Simulation summary

Calculations on C2H6 adsorbed on Ru(0001), with a quarter layer of O in hcp hollows (2×2) (coverage 0.99 per nm², intact) with rev-vdW-DF2 yield a shortest H(adsorbate)-Ru(surface) bond length of 2.04 Å.